DFT results

compound	system	functional	result
third transition state in the aqueous cleavage of the B-O bond of B(OH)F-OSi(OH)3 (a cluster model of borosilicate glass) by water (helped by H3PO4)	3 further explicit waters, etchant at 1 mol/L, associative path; at this point: H transfer	B3LYP-D4/C-PCM	B–O_LG distance (LG: leaving group) 1.581 angstrom; magnitude of the imaginary vibrational frequency 257 cm-1
encounter complex for gas-phase conversion of HfH2(CH3O)2 and BH3 into HfH3(CH3O) and BH2OCH3 by ligand exchange	singlet state	ωB97X-D3(BJ)	r_B–O (bond formed during the reaction) 3.59 angstrom; Mayer bond order for the boron–oxygen bond established in the course of the reaction 0.00